Task: estimate the HSE result for a substitutional O impurity at the N site in AlBNP [No. 26] (sublattice concentration 1/8) (remark: doubtful: it includes the strain energy of another functional's geometry).
Answer: ΔE_sub -0.86 eV

Q: What does r²SCAN give for a neutral P-on-In antisite in InGaAl2P4 [P2221] (32-atom cell)?
A: The average outward relaxation of the first-neighbor shell around the defect is -0.110 Å and the displacement d_max of the most displaced host atom is 0.132 Å.

Q: What does BEEF-vdW give for Pb3SnSe4 [I4/mmm] (remark: doubtful: it includes the strain energy of another functional's geometry)?
A: The formation energy is -0.55 eV atom⁻¹.

Q: What does GGA-PBEsol give for Co4Pd3Pt [No. 8]?
A: The magnetic moment is 1.10 μB/atom.

Task: estimate the HSE result for a substitutional Zr impurity at the Hf site (12-fold site) in Hf6GeAs2 [No. 157] (sublattice concentration 1/18).
Answer: density of electronic states g(E) within roughly 0.4 eV on either side of the Fermi level 0.300 states/eV per atom

Q: What does MS1 give for Na3Sr3La3O2F16 [No. 1] (middle one of the dopant pairs) (remark: doubtful: it includes the strain energy of another functional's geometry)?
A: The pair interaction energy (negative = attractive) is 0.007 eV.

Q: What does LDA give for a neutral Sn-on-Ti antisite in TiSnSe2Te2 [P2/m] (24-atom cell, from the pure elements) (remark: doubtful: it includes the strain energy of another functional's geometry)?
A: The defect formation energy is 2.11 eV.

Task: estimate the GGA-PBEsol result for TiVNi2Si4 [No. 139].
Answer: formation energy -0.50 eV atom⁻¹

Task: estimate the HSE06+D3(BJ) result for CuAgBiF8 [No. 8] (remark: doubtful).
Answer: computed bandgap energy 1.27 eV

Q: What does PBEsol+D3 give for a neutral Ga-on-Sb antisite (site 3 of 4) in InGa6P3Sb4 [No. 8] (42-atom host supercell)?
A: The computed E_LUMO − E_HOMO is 0.000 eV.

Q: What does LDA give for the (001) surface of CrAsTe [P213] (12.5 Å film)?
A: The maximum spin magnetic moment on a single atom is 3.416 μ_B.

Task: estimate the rev-vdW-DF2 result for a substitutional Sn impurity at the Sb site in Hf5Ga2Sb [No. 69] (sublattice concentration 1/4).
Answer: density of electronic states g(E) within roughly 0.4 eV on either side of the Fermi level 1.012 states/eV per atom

Q: What does r2SCAN+D3(BJ) give for a 2D slab of WMo2Se3Te3 [No. 8] (layer number N = 1) (remark: doubtful)?
A: The valence band maximum below the vacuum level is 5.02 eV.

Q: What does r²SCAN give for LaYP2 [P4/mmm]?
A: The density of electronic states g(E) within roughly 0.4 eV on either side of the Fermi level is 0.091 states/eV per atom.

Task: estimate the HLE16 result for a neutral In vacancy (site 2 of 3) in In3Ga5P7As [No. 8] (32-atom host supercell).
Answer: computed largest energy gap near the Fermi level 1.231 eV and computed E_LUMO − E_HOMO 0.000 eV

Task: estimate the GGA-PBEsol result for a neutral S-on-Se antisite (site 2 of 2) in Pb5S2Se2Te [No. 8] (30-atom cell, μi = μi(pure element)).
Answer: defect formation energy -0.01 eV

In the lab, undoped InSe (rhombohedral, R3m) shows a band gap of 1.32 eV (indirect).
Task: estimate the r²SCAN result for a substitutional Re impurity at the In site (site 2 of 2) in γ-InSe (sublattice concentration 1/14).
Answer: computed largest energy gap near the Fermi level 0.642 eV and computed E_LUMO − E_HOMO 0.642 eV

Task: estimate the r²SCAN result for the (010) surface of ZrMoGe [Pnma] (5.3 Å film).
Answer: density of electronic states g(E) within roughly 0.2 eV on either side of the Fermi level 0.893 states/eV per atom

Task: estimate the r²SCAN result for GaAl4InP3Sb3 [No. 6].
Answer: CBM effective mass 0.39 m_0

Q: What does r²SCAN give for Li2GeSO2 [No. 9]?
A: The average nearest-neighbor distance around O (CN = 4) is 1.967 Å and the average nearest-neighbor distance around S (CN = 4) is 2.279 Å.

Task: estimate the LDA result for a substitutional O impurity at the C site in rhombohedral Ni3C (sublattice concentration 1/8) (remark: doubtful: it includes the strain energy of another functional's geometry).
Answer: ΔE_sub -1.16 eV

Task: estimate the PBEsol+SOC result for the (100) surface plane of Pu2Ni2Sn [No. 127] (3.5 Å thick film) (remark: not the ground state).
Answer: E_vac − EF 2.97 eV

Q: What does r²SCAN give for a neutral La-on-Pd antisite in La2Pd2In [No. 127] (30-atom host supercell)?
A: The average outward relaxation of the first-neighbor shell around the defect is 0.155 Å and the displacement d_max of the most displaced host atom is 0.205 Å.

Q: What does PBEsol+DMFT give for Fe2AlB2 [No. 65]?
A: The largest screened d-shell local moment in the paramagnetic phase is 0.738 μ_B, the maximum equal-time d-shell moment is 1.795 μ_B and the mass enhancement m*/m is 2.244.